Computed values

Crystal & Case & Functional & Remark & Arrhenius activation energy of molecular desorption (250 °C) [eV] & Log10 of the rate constant of molecular desorption in s⁻¹ (150 °C) & Log10 of the rate constant of molecular desorption in s⁻¹ (250 °C) & Log10 of the rate constant of molecular desorption in s⁻¹ (350 °C) \\
\hline
a-HfO$_2$ with a surface OH coverage of 6.7 per nm² & tetrakis(dimethylamido)hafnium adsorbed on a full inhibitor layer of imidazole (bound by imidazole + OH* → C3H3N2* + H2O; 3.3 per nm²), in-plane cell area 1.19 nm² & transition-state theory on HSE06-D3(BJ)//r2SCAN+rVV10 & not checked against measurements; one patch of a glass that a learned potential made; with estimated vibrations & 1.46 & 4.3 & 7.7 & 9.9 \\